Simulation summary

RPBE at r2SCAN's lattice run on wurtzite aluminum nitride in P63mc, Si–Mg complex (SiAl–MgAl), charge 0, C1 symmetry, atom: the defect's Si, with 4 N as neighbours finished: single-atom (Einstein) wavenumber (stiffest axis, with all other atoms held) = 581 cm-1